Calculated properties

| Crystal | Space group | Theory | Remark | Highest zone-center phonon frequency [cm⁻¹] |
|---|---|---|---|---|
| Sc2LuAlO6 | P-6m2 | PBEsol | without LO-TO splitting | 791 |